Calculated properties

HgCd2STe2 (space group #156) was studied in PBE, where its formation energy from the elements equals -0.37 eV/atom. fluorite-type Sn2Pt was studied in r²SCAN, where its formation energy from the elements equals -0.47 eV/atom. CrMo2Zr (space group #10) was studied in PBE, where its formation energy from the elements equals 0.17 eV/atom. niobium arsenide (space group #225) was studied in PET-OMAD-S (machine-learned potential), where its formation energy from the elements equals -0.29 eV/atom. CrAuS2 (space group #166) was studied in PBEsol, where its formation energy from the elements equals -0.51 eV/atom. WTaP2I2 (space group P-6m2) was studied in PBE (remark: doubtful: it includes the strain energy of another functional's geometry), where its formation energy from the elements equals 0.31 eV/atom. Within PBEsol, ordered PtGe0.25Si0.75 (space group #6) is found to have a formation energy from the elements of -0.66 eV/atom. VMn2Rb3O6 (space group #2) was studied in PBE+U, where its formation energy from the elements equals -2.00 eV/atom. Within PBEsol, ZnSnN2 (space group F-43m) is found to have a formation energy from the elements of -0.13 eV/atom. tetragonal BTO was studied in WC, where its formation energy from the elements equals -3.19 eV/atom. Experimentally, it has a formation enthalpy of -1659.8 kJ/mol, or -3.4405 eV/atom (298 K). BiGa2Se4 (space group #126) was studied in PBEsol, where its formation energy from the elements equals -0.52 eV/atom. WZrN2 (space group #187) was studied in MS2 (remark: doubtful: it includes the strain energy of another functional's geometry), where its formation energy from the elements equals -0.88 eV/atom. Within PBEsol, Ru4Ag2PtNi (space group #123) is found to have a formation energy from the elements of 0.64 eV/atom. RbKCd2F6 (space group Fm-3m) was studied in PBE, where its formation energy from the elements equals -2.43 eV/atom. IrCo2NiAl4 (space group Pmm2) was studied in SevenNet-l3i5 (machine-learned potential), where its formation energy from the elements equals -0.74 eV/atom. Within PBE+D3, sphalerite zinc(II) selenide is found to have a formation energy from the elements of -0.70 eV/atom. In the lab, ZnSe (F-43m) shows a formation enthalpy of -0.871 eV/atom (cubic).